DFT results

TiCo4Ge3 [I4/mmm]; PBEsol; bulk modulus B0 182 GPa
LaZn2P2 [I4/mmm]; PBEsol; bulk modulus B0 89 GPa
Ru2PtCuAl4 [C222]; MACE-MPA-0 (machine-learned potential); bulk modulus B0 168 GPa
Ca4As2BrI [R-3m]; LDA; bulk modulus B0 39 GPa